Calculated properties

Crystal	Symmetry	System	Theory	Remark	Result
rhombohedral MgAl₂GeO₆	R-3	-	r²SCAN+rVV10	doubtful: it includes the strain energy of another functional's geometry	formation enthalpy -2.87 eV/atom
tetragonal Li₂InGaSe₄	I-42m	-	HSE06	doubtful: it relaxed to a cell whose proportions differ from the given one's by over 8%	conduction-band effective mass 0.23 mₑ
rhombohedral BeHg₃STe₃	R3m	-	SevenNet-0 (machine-learned potential)	without LO-TO splitting	ω_max(Γ) 440 cm^-1
PuPt	R-3m	-	LDA	not the ground state; doubtful: it includes the strain energy of another functional's geometry	formation enthalpy -0.48 eV/atom
trigonal ordered Hf₀.₅Zr₀.₅Co₂	P-3m1	-	OFR2	doubtful: it includes the strain energy of another functional's geometry	formation enthalpy -0.32 eV/atom
cubic Ta₇Ni	Pm-3	-	OFR2	-	electronic density of states near the Fermi level (within about 0.2 eV) 1.215 states/eV per atom
CsCu2P	I41/amd	-	MACE-MPA-0 (machine-learned potential)	-	formation enthalpy -0.18 eV/atom
tetragonal Y₂AgCd	P4/mmm	+3.6% biaxial strain in the (001) plane	PBEsol	doubtful	elastic strain energy 14.56 meV atom⁻¹
SnCd2ZnSe4	P1	-	PET-OMAD-S+D3(BJ) (machine-learned potential)	-	atomic volume 25.2 Å³ per atom
Cd2Zn4S3Se3	P3m1	-	PET-MAD-S 1.6+D3(BJ) (machine-learned potential)	-	C44 18.76 GPa; Voigt-Reuss-Hill Poisson ratio ν_VRH 0.338; polycrystalline longitudinal sound velocity 4.324 km s⁻¹; polycrystalline transverse sound velocity 2.138 km s⁻¹; θD from elastic constants 252.7 K
trigonal Mg₃Pd₄Al₂	P-3m1	on the lattice of Mg3Pd4Hg2	HSE12s+SOC	doubtful	electronic density of states near the Fermi level (within about 0.2 eV) 0.304 states/eV per atom
tetragonal YMnSb₂	P4/nmm	-	PBEsol	-	atomic volume 22.4 Å³ per atom